With r²SCAN with independent particles and HSE06's gap, at 589 nm, we obtain for mercury(I) tungstate (Hg2WO4) (C2/c, No. 15) a birefringence at 589 nm, if that lies below the direct gap of 0.637 and a refractive index at 589 nm, if that lies below the direct gap of 2.41.
With r²SCAN with independent particles and G0W0's gap, at 589 nm, we obtain for HfDyN2I (P3m1, No. 156) (remark: 4f levels left out) a birefringence at 589 nm, if that lies below the direct gap of 0.151 and a refractive index at 589 nm, if that lies below the direct gap of 2.53.